Computed values

RPBE on rescaled r2SCAN geometries gives an added chlorine atom in amorphous TiN (in one cell, at the highest saddle of the easiest endless path, with nearby atoms Ti 2.34, Ti 2.39, Ti 2.44, N 2.55, N 2.60, Ti 2.62, N 2.68, Ti 2.97 Å away, without zero-point energy) (remark: not checked against measurements; the glass itself settled at a site, which makes this unsure; a most stable site has a host atom moved to another place, and a lower one may have been missed; one hop may have a higher saddle; an unconverged hop may be higher; for H in metallic glasses such barriers are mostly above the measured ones; a learned potential made the glass) a diffusion energy barrier of 3.31 eV. PBEsol on rescaled r2SCAN geometries gives an added helium atom in amorphous WSi₂ (averaged over supercells, no ZPE correction) (remark: not checked against measurements; a most stable site has a host atom moved to another place, and a lower one may have been missed; for H in metallic glasses such barriers are mostly above the measured ones; a learned potential made the glass) a diffusion energy barrier of 2.43 eV. PBEsol on rescaled r2SCAN geometries gives an added sulfur atom in amorphous WN (averaged over supercells, no ZPE correction) (remark: not checked against measurements; an unconverged hop may be higher; the glass itself settled at a site, which makes this unsure; a most stable site has a host atom moved to another place, and a lower one may have been missed; for H in metallic glasses such barriers are mostly above the measured ones; a learned potential made the glass) a diffusion energy barrier of 4.55 eV. PBEsol on rescaled r2SCAN geometries gives an added bromine atom in amorphous Ti₄₂Si₈N₅₀ (in one cell, at the highest saddle of the easiest endless path, with nearby atoms Ti 2.33, Si 2.39, Ti 2.49, Ti 2.55, N 2.60, N 2.65, N 2.66 Å away, without zero-point energy) (remark: not checked against measurements; the glass itself settled at a site, which makes this unsure; a most stable site has a host atom moved to another place, and a lower one may have been missed; an unconverged hop may be higher; for H in metallic glasses such barriers are mostly above the measured ones; a learned potential made the glass) a diffusion energy barrier of 4.47 eV.